formula  space group  method  states at the Fermi level [per eV per atom]
Mn2Ni9Bi  P4/mmm  DFT (r2SCAN)  0.54